Computed values

Task: estimate the rev-vdW-DF2 result for Ir in place of one Si atom 0.3 Å below the Si-terminated C49-TiSi2(021) surface (axes a < c < b) (remark: the real surface would probably be partly covered by its own adatoms).
Answer: z(Ir) − z(top atoms of clean surface) -0.54 Å, off-centre displacement of the iridium atom 0.63 Å, shortest Ir–Si distance 2.49 Å, shortest Ir–Ti distance 2.55 Å, Bader charge on Ir -1.27 e and maximum host-atom displacement Δr_max 0.32 Å